PBEsol run on HfC (P63mc), (11-20) surface, 5.7 Å film finished: ionization potential (IP) = 3.50 eV
SevenNet-l3i5 (machine-learned potential) run on hcp Sr (P63/mmc), (10-10) surface, 3.6 Å film finished: surface energy σ = 0.18 J m⁻²
PW91 run on GaScAlN3 (I4mm), (110) surface, 4.3 Å film finished: ionization potential (IP) = 4.23 eV
PBE+D3 run on PbF4 (I4/mmm), two-dimensional (2D) nanosheet, 2 layers finished: electron affinity = 8.07 eV
PBEsol run on Ag4KCsCl4IBr (Pm) finished: E_form = -0.94 eV/atom
LAK run on ordered Zr0.5Ti0.5N (R-3m), Zr_Ti^0, 28-atom cell finished: density of electronic states g(E) within roughly 0.4 eV on either side of the Fermi level = 0.385 states/eV per atom
LDA run on ordered W0.25Mo0.75S2 (Pm) finished: theoretical energy gap = 0.00 eV
HSE06@PBE run on PtK2S2 (Immm), (010) surface, 13.7 Å film finished: theoretical smallest direct gap = 2.318 eV
r2SCAN run on Zn5MgO6 (R3), Cl_O (site 4 of 4), 16.7% Cl finished: cell parameter a = 5.817 Å, cell length c = 16.43 Å, mean dopant-site bond length (CN = 4) = 2.454 Å, ΔV/V (per-atom volumes) = 12.70 %
PET-OMat-S (machine-learned potential) run on B6P5As (Cm), C substituting for P (site 4 of 5), 1 in 15 finished: ΔE_sub = 1.86 eV
LDA run on PbCsBr3 (Pnma), (010) surface, 9.0 Å film finished: electron affinity = 3.03 eV
PBEsol run on Hg2AuAgTe2I2 (Pmc21) finished: density = 7.745 g cm⁻³, ⟨dNN⟩ = 2.721 Å, cell parameter a = 4.854 Å, lattice parameter b = 10.70 Å, cell length c = 10.03 Å, mean Ag–neighbor distance (5 nearest neighbors) = 2.833 Å
PBE run on CdGa4As4Se (R3m), (11-20) surface, 4.1 Å film finished: surface energy σ = 0.37 J m⁻²
PBE0@PBE run on γ-Ge3N4 (Fd-3m), Vac_Ge^0 (4-fold site), 28-atom cell finished: theoretical E_gap (HOMO-LUMO) = 1.782 eV
LDA run on GaTe (R3m), two-dimensional (2D) nanosheet, 3 layers (remark: doubtful) finished: electron affinity = 4.41 eV
WC run on MgB2TiO6 (R-3), Mg_Ti^0, 40-atom cell, from the pure elements (remark: doubtful: it includes the strain energy of another functional's geometry) finished: formation energy = 5.97 eV
PBE run on ZrSnN2Cl2 (C2/m) finished: hole conductivity effective mass (directional harmonic mean) = 1.581 m₀
PBEsol run on willemite-II Si3N4 (I-43d), O substituting for N, 12.5% O finished: cell parameter a = 6.489 Å, mean dopant-site bond length (CN = 3) = 1.813 Å, ΔV/V (per-atom volumes) = 1.458 %
PBEsol run on LiRh2As (Fm-3m), (110) surface, 8.3 Å film finished: density of electronic states g(E) within roughly 0.2 eV on either side of the Fermi level = 0.527 states/eV per atom
PBE run on YInAl2O6 (R3) finished: low-frequency dielectric constant = 15.8
PBEsol run on AlGaNP (Pmm2), Zn_Ga, 1 in 8 (remark: doubtful: it includes the strain energy of another functional's geometry) finished: ΔE_sub = 0.56 eV
PBEsol run on VTiO4 (Cmmm) finished: density of electronic states g(E) within roughly 0.2 eV on either side of the Fermi level = 0.464 states/eV per atom, spin polarisation of the electronic states near the Fermi level = 97.30 %, maximum spin magnetic moment on a single atom = 0.916 μB
rev-vdW-DF2 run on SnWTe4 (P-6m2) finished: density of electronic states g(E) within roughly 0.4 eV on either side of the Fermi level = 0.403 states/eV per atom
rev-vdW-DF2 run on ZrWS3Se (P3m1), neutral S-on-Se antisite, 24-atom cell finished: average outward movement of the atoms coordinating the defect site = -0.079 Å, max. displacement of host atoms = 0.226 Å
HSE06+D3(BJ) run on GaIn2As2Sb (Imm2), (010) surface, 6.4 Å film finished: ionization potential (IP) = 4.86 eV
r²SCAN+rVV10 run on Co3Si (P63/mmc), (0001) surface, 5.9 Å film finished: surface energy σ = 2.73 J m⁻²
PBE run on ordered ZnTe0.5Se0.5 (P-4m2) finished: ΔE_mix vs. F-43m ZnTe and F-43m ZnSe = 21.65 meV per atom
PBE run on NiPtGe2, (010)-cut slab, about 11 Å thick (on the ordered crystal's own axes), with Si for the outermost Ge finished: E_vac − EF = 4.85 eV
LDA run on PtHfSe2Te2 (P3m1), Vac_Pt^0, 24-atom cell finished: density of electronic states g(E) within roughly 0.4 eV on either side of the Fermi level = 0.471 states/eV per atom
SevenNet-l3i5 (machine-learned potential) run on Zn2Al2InScO8 (Pm) finished: VRH shear modulus G = 61.80 GPa, Young's modulus (Voigt–Reuss–Hill average) = 164.9 GPa, maximum phonon frequency at Γ (simulation cell) = 656.0 cm-1, ΔE_mix vs. R3m InAlZnO4 and R3m ScAlZnO4 = 7.586 meV per atom
PBEsol run on ordered Pd2Ge0.5Si0.5 (C2/m), (100) surface, 13.2 Å film finished: E_vac − EF = 4.61 eV
PW91 run on SnZnTi2 (Pmmm), Vac_Sn^0, 32-atom cell finished: density of electronic states g(E) within roughly 0.4 eV on either side of the Fermi level = 0.868 states/eV per atom